First-principles data

| compound | symmetry | method | result |
|---|---|---|---|
| Ba3Bi2TeO9 | P-3c1 | r2SCAN+SOC | VB spin splitting 0.00 meV; VB spin-splitting coefficient α 0.00 eV Å; conduction-electron spin splitting 0.00 meV; conduction-band spin-splitting constant α 0.00 eV Å |
| C8H2CdCl2O4 | P21/c | r2SCAN+SOC | VB spin splitting 0.00 meV; VB spin-splitting coefficient α 0.00 eV Å; conduction-electron spin splitting 0.00 meV; conduction-band spin-splitting constant α 0.00 eV Å |
| Ca3SnS4 | P4/mmm | r2SCAN+SOC | VB spin splitting 0.00 meV; VB spin-splitting coefficient α 0.00 eV Å; conduction-electron spin splitting 0.00 meV; conduction-band spin-splitting constant α 0.00 eV Å |
| lanthanum fluoride (LaF3) | Pmmn | r2SCAN+SOC | VB spin splitting 0.00 meV; VB spin-splitting coefficient α 0.00 eV Å; conduction-electron spin splitting 0.00 meV; conduction-band spin-splitting constant α 0.00 eV Å |
| Cs4YF7 | C2/m | r2SCAN+SOC | VB spin splitting 0.00 meV; VB spin-splitting coefficient α 0.00 eV Å; conduction-electron spin splitting 0.00 meV; conduction-band spin-splitting constant α 0.00 eV Å |
| SrSnTeSe | Pmm2 | r2SCAN+SOC | VB spin splitting 15 meV; VB spin-splitting coefficient α 0.54 eV Å; conduction-electron spin splitting 190 meV |
| YAgBr4 | C2/m | r2SCAN+SOC | VB spin splitting 0.00 meV; VB spin-splitting coefficient α 0.00 eV Å; conduction-electron spin splitting 0.00 meV; conduction-band spin-splitting constant α 0.00 eV Å |
| C17H17ClN2O2 | Pc | r2SCAN+SOC | VB spin splitting 0.00 meV; conduction-electron spin splitting 0.00 meV |